Compound; Symmetry; Case; Functional; Remark; Result; measured
HfAs2O7; P21/c; -; DFT-r2SCAN; -; mean atomic volume 15.6 Å^3/atom; -
NaSi6N4; P1, no. 1; -; DFT-r2SCAN; -; enthalpy of formation -0.80 eV atom⁻¹; -
Hg3Ga2Sn6I14Br2Cl8; P-1, no. 2; -; HSE06+D3; -; mean atomic volume 35.6 Å^3/atom; -
Zn2Mn3O8; P4332, no. 212; -; r2SCAN+U; -; enthalpy of formation -1.82 eV atom⁻¹; -
Li28Zr17N32; Cm, no. 8; -; DFT-r2SCAN; -; calculated band gap 1.60 eV; -
Ba5Ge2N6; C2/c; (112) surface; r2SCAN+rVV10; perhaps lowered by a distortion; surface formation energy 0.82 J/m^2; -
MgAs; Pbca, no. 61; -; DFT-r2SCAN; -; incompressibility 54 GPa; -
Zn3BN3; P63/m; (21-30) surface; DFT-r2SCAN; -; surface formation energy 1.07 J/m^2; -
PtCu7; Fm-3m, no. 225; (100)-oriented surface; DFT-r2SCAN; -; surface formation energy 1.80 J/m^2; -
K3TlSnS4; P-43n, no. 218; -; r2SCAN+rVV10; -; total magnetic moment per atom 0.00 μB per atom; -
CuInSe2; Pbam; -; r2SCAN+rVV10; -; "ρ 5.72 g/cm3; formation energy with respect to competing phases 35 meV/atom; cohesion energy 3.55 eV atom⁻¹"; CuInSe2 (I-42d): density = 5.65 g/cm³ (298 K), cohesive energy = 3.239 eV per atom (heat of atomization)
β-Li3N; -; (0001)-oriented surface; DFT-r2SCAN; -; surface formation energy 0.77 J/m^2; -